Computed values

RuPt4 intermetallic (I4/m, no. 87) was studied in r2SCAN meta-GGA (remark: without LO-TO splitting), where its highest zone-center phonon equals 178 cm-1.